First-principles data

Calculations on rhombohedral PdBi$_{2}$SrO$_{6}$ (R3, rhombohedral) with r2SCAN yield a mean atomic volume of 15.0 A^3/atom.
With r2SCAN, we obtain for CaMgAl (Amm2) a compression modulus of 43 GPa.
With r²SCAN+U, we obtain for pyrochlore Mn$_{2}$Lu$_{2}$O$_{7}$ a fully spin-polarised energy range at the top of the valence band of 0.02 eV and an onset of opposite-spin states above the bottom of the conduction band of 1.22 eV.
With r2SCAN, we obtain for La6Al2Ge (P-62m) a density of states at the Fermi level of 0.71 per eV per atom.